Simulation summary

* (1 0 0)-oriented tetragonal Sn2Nb surface (I4/mmm), film 3.6 angstroms in thickness: AM05 (remark: doubtful: it includes the strain energy of another functional's geometry) surface energy 1.46 J/m^2
* (0 0 1)-oriented orthorhombic SnBaS3 surface (Pnma), film 14.5 angstroms in thickness: HSE06 surface energy 0.55 J/m^2
* (1 0 0)-oriented tetragonal TaZr4C4 surface (I4/m), film 10.9 angstroms in thickness: SevenNet-0 (machine-learned potential) surface energy 1.89 J/m^2
* (0 1 0)-oriented monoclinic ZnCd3S3Se surface (Cm), film 4.1 angstroms in thickness: PBEsol surface energy 0.31 J/m^2
* (11-20)-oriented hexagonal Al2NiPtTi2 surface (P-6m2), film 8.7 angstroms in thickness: HSE06 (remark: doubtful: it includes the strain energy of another functional's geometry) surface energy 2.07 J/m^2
* Ga4AlP5 (R3m), (11-20) surface, 3.8 Å film: PET-OMat-S (machine-learned potential) surface energy 0.61 J/m^2
* TaRhCoZn (F-43m), (110) surface, 8.5 Å film: HSE06 (remark: doubtful: it includes the strain energy of another functional's geometry) surface energy 2.38 J/m^2
* RuNi3Al4 (P4/mmm), (110) surface, 8.3 Å film: PET-OMat-S (machine-learned potential) surface energy 1.69 J/m^2
* (10-11)-oriented hexagonal La2O3 surface (P-3m1), film 8.9 angstroms in thickness: r²SCAN surface energy 1.21 J/m^2
* (11-20)-oriented rhombohedral Cu5Ag2 surface (R-3m), film 6.7 angstroms in thickness: PBEsol surface energy 1.42 J/m^2
* (11-20)-oriented rhombohedral SnCd2Pb2Se5 surface (R-3m), film 6.3 angstroms in thickness: LDA (remark: doubtful: it includes the strain energy of another functional's geometry) surface energy 0.66 J/m^2
* Nb6Mo5Cu (Immm), (001) surface, 20.2 Å film: r²SCAN surface energy 2.82 J/m^2